Calculated properties

When Ba3(PO4)2 [R-3m] is calculated with DD-r²SCANH with spin-orbit coupling, the calculated energy band gap is 8.80 eV.

In the lab, AlF3 (R-3c) shows a band gap of 11.0 eV (approximate value). We ran HSE on AlF3 [No. 65] and found that its calculated energy band gap is 10.05 eV.

When AuLuO2 [No. 166] is calculated with HSE, the valence band complexity factor Nv*K* from HSE06 is 11.7, the HSE06 hole effective mass along the lightest direction is 0.49 m_e, the HSE06 hole effective mass along the heaviest direction is 2.75 m_e, the minimum same-k energy spacing between the topmost valence band and the next near the valence band maximum in HSE06 is 1.07 eV, the assured hole Fermi surface complexity factor (HSE06) is 11.2 and the assured hole density-of-states effective mass (HSE06) is 2.90 m_e.

When Li3Pt(OH)S2 [Immm] is calculated with r²SCAN, the magnetization M is 0.00 μB per atom.

When La3Ga3Ir2O12 [Ia-3d] is calculated with r²SCAN, the atomic volume is 13.0 Å^3/atom.

When Be3MgTe4 [No. 26] is calculated with HSE, the calculated direct gap Eg^dir is 2.92 eV.

We ran HSE on N8Na8SrW2Zn [No. 1] and found that its E_form is -0.26 eV/atom.

We ran r²SCAN on the (10-13) face of Ga2Se4Zr [No. 156] and found that its surface energy σ is 0.51 J/m².

In the lab, Bi2O3 (P21/c) shows a cohesive energy of 1735.6 kJ/mol (298.15 K, enthalpy of atomisation at 298 K). In the lab, Bi2O3 (bismite, P21/c) shows a density of 9 g/cm³. When Bi2O3 [No. 199] (no spin) is calculated with r²SCAN, the theoretical density is 8.54 g/cm3 and the cohesive energy of the solid is 3.81 eV/atom.

When Ba4Bi2Se [No. 122] is calculated with r²SCAN, the r2SCAN-calculated ε_inf is 8.61.

When Be17Ca12O29 [No. 216] is calculated with HSE, the calculated energy band gap is 3.39 eV.

We ran r²SCAN+U on the neutral V_O defect in As2CsMnNaO6 [No. 14] and found that its change in net spin moment caused by a single vacancy is 0.00 μ_B.